Calculated properties

zinc-blende InP (F-43m), Se on P's site next to a vacancy of In, charge -1, spin 1/2, about Cs symmetry by DD-PBE0 on HSE06 geometries => total indium spin population 0.04 electrons, total phosphorus spin population 0.95 electrons, total selenium spin population 0.01 electrons
cyclo[CH(CH2CH3)CH2CH2CH2CH2]* → cyclo[C(CH2CH3)CH2CH2CH2CH2]* + H* on Rh(100) by harmonic transition-state theory on RPBE//rev-vdW-DF2 => base-10 logarithm of the per-site reverse rate constant in s⁻¹ at 300 °C and unit coverages 7.5, log10 of the reactive uptake coefficient per gas-surface collision at T = 300 °C -15.8
In-Ga-O in the amorphous phase (In:Ga at. ratio 1:1), O atom (neighbours Ga at 1.83 Å (which has 4 O), In at 2.06 Å (5 O), In at 2.26 Å (5 O); 3.36 Å from the defect) at an O vacancy with one H 3.7 Å away (charge -1; as H on metal; the missing O was bonded to 1 In and 2 Ga; the metals nearest to the vacant site are In at 1.5 Å, In at 2.0 Å, In at 2.4 Å, In at 3.3 Å and Ga at 3.3 Å) by HSE06 ΔSCF on r2SCAN geometries (remark: not checked against measurements; a learned potential made the glass; it may ionize in a larger cell; metals trap two of the electrons, and in HSE06 such forms are almost never as stable as charge +1; without the cell's charged background, about 0.2 eV higher per unit of positive charge) => O 1s core-level binding energy shift relative to the O average in the defect-free film -0.37 eV
TiAl3 (titanium trialuminide) (I4/mmm, tetragonal), Be impurity, chemical-potential range limited by precipitation of the pure elements or by vacancies forming spontaneously, without other compounds as competing phases by PBEsol on r2SCAN geometries (remark: the same calculation in r2SCAN missed its lab check; this route is in doubt) => activation energy for Al-vacancy-mediated diffusion at equilibrium under Ti-rich conditions, referenced to the most stable site 3.05 eV, activation energy for Al-vacancy-mediated diffusion at equilibrium under Al-rich conditions, referenced to the most stable site 3.59 eV
reaction Ni(iPr-amd)* → Ni(CH3CH(CH2)NC(CH3)NCH(CH3)CH3)* + H* on Ni/Si-terminated NiSi(010) (axes b < a < c), iPr-amd: N,N'-diisopropylacetamidinate by rev-vdW-DF2 (remark: this method missed its lab check; the barrier may be too low, as DFT didn't follow the whole path) => transition-state energy relative to the adsorbed reactant 1.24 eV
the aqueous half-reaction [TeO2F3(OH)]²⁻ + 2 H⁺ + 2 e⁻ ⇌ [TeOF3(OH)]²⁻ + H2O by PBE0-D3(BJ)/SMD//B3LYP-D4 with 12 explicit outer waters (remark: the method's mean absolute error on like measurements is 0.19 V) => standard electrode potential relative to the standard hydrogen electrode (SHE) 1.13 V
product complex of the gas-phase reaction Hf(CH3O)(MeCp)2(CH3) + HOSiH2OSiH2OH → Hf(OSiH2OSiH2OH)(CH3O)(MeCp)(CH3) + MeCpH, singlet; path: direct proton transfer from the second OH; second reactant: a molecular model of a pair of neighbouring silanols; surface modeled: silica; MeCpH: 1-methylcyclopentadiene by ωB97M-V//ωB97X-D3(BJ) (remark: not checked against measurements) => enthalpy change from the free reactants at 298 K -78.8 kJ/mol
substitutional P at the Si site near the interface between SiO2 and the polar faces of 4H-SiC, 0.8 Å into the 4H-SiC from its (0001) silicon-face interface with SiO2 (interface 1) by hybrid DFT (HSE06) (remark: one site in one model; a metastable level; this method missed its lab check) => defect level (0/-1) above E_V of 4H-SiC 2.45 eV
isolated Fe(ads) at step B (triangular microfacet) of Pt(111) by r2SCAN+rVV10 (remark: this method missed its lab check on metal adatoms; the slab's magnetism may be an artefact) => adatom adsorption energy at the lower step edge, referenced to the isolated atom (negative if bound) -5.364 eV
the gas-phase protolysis Al(CH3)Cl2 + HCl → AlCl3 + CH4 by ωB97X-D3(BJ) => entropy of reaction at 298 K and 1 bar -23.9 J/(mol K), ZPE contribution to the enthalpy of reaction 10.2 kJ/mol
ZrN (zirconium mononitride) (Fm-3m, cubic), isolated [100] nanowire with a diameter of 1.03 nm, made, 32 atoms per unit cell, composition Zr16N16 by PBEsol on rescaled r2SCAN geometries (remark: not checked against measurements) => E − E_bulk per atom at 0 K 0.570 eV per atom, surface excess energy based on nominal area at 0 K 1.99 J m⁻²
CH3OH adsorbed on Mo(110) precovered with 4.5 N(CH3)2 per nm², 1.12 nm² cell by rev-vdW-DF2 (remark: this method missed its lab check on clean surfaces; it binds differently on the clean surface) => adsorption energy difference from the bare surface (positive if weaker) 0.54 eV
HF2⁻-mediated Ti–O bond cleavage in the Ti(OSiH3)2(OH)-OSiH3 cluster model of titanium silicate in aqueous solution, with 3 extra explicit water molecules and 1 M etchant, route where the new group first attaches to the metal by PBE0-D3(BJ)/SMD//B3LYP-D4 (remark: this method missed its lab check; rough, as its top isn't a saddle; the metal has fewer neighbors than in many solids, so may react far more easily than its film; the metal may hold too few waters; ωB97M-V's barriers on metals are below measured ones; forms with a further bridge, which can be much lower, were left out) => free energy of activation ΔG_act (25 °C, max. rise from reactants or any prior minimum) 39.9 kJ/mol, log10 of the reaction rate per bond in 1/s from the Eyring equation at 25 °C with 1 M etchant 5.8
initial complex formed between Ru(CH2CHCH2)2 and HI in the gas phase before the oxidative-addition step that yields RuH(CH2CHCH2)2I, S = 0 by PW6B95-D3(BJ)//ωB97X-D3(BJ) (remark: not checked against measurements) => enthalpy change from the free reactants at 298 K -59.3 kJ/mol
Ga2O3 in the amorphous phase, Ga atom (bonded to 4 O and 1 H; to 5 O without the defect; 1.92 Å from the defect) at an O vacancy holding one H (charge +1; as H on metal; the missing O was bonded to 3 Ga; nearest metals Ga at 1.9 Å, Ga at 2.0 Å, Ga at 2.4 Å, Ga at 2.8 Å and Ga at 3.6 Å) by DFT (r2SCAN) (remark: such values missed their lab check; a learned potential made the glass) => quadrupole interaction constant C_Q of the ⁷¹Ga nucleus 22.2 MHz, asymmetry η_Q of the quadrupole coupling tensor 0.23
shorted metal-ferroelectric-metal structure of Pca2_1 Hf0.5Zr0.5O2(001) with O-terminated RuO2(100) as top and bottom electrodes, 8 cation planes thick, ordered alloy, rutile RuO2 strained to fit the film, abrupt single-domain model, polarization counted from cubic fluorite, with 1/2 O removed and 1/2 N added for each outermost cation at its top interface, polarized toward the top interface, at the interface that the polarization points toward by r2SCAN+rVV10 (remark: not checked against measurements; an electrode reconstructed; the film became distorted at an interface; the film reconstructed here) => Hf(film)–Ru(electrode) contacts per unit interface area 7.6 per nm², shortest contact distance between film Hf and electrode Ru atoms 2.70 Å, ⟨d⟩ of Hf(film)–Ru(electrode) contacts 3.33 Å, Zr(film)–Ru(electrode) contacts per unit interface area 7.6 per nm², shortest contact distance between film Zr and electrode Ru atoms 2.99 Å, ⟨d⟩ of Zr(film)–Ru(electrode) contacts 3.25 Å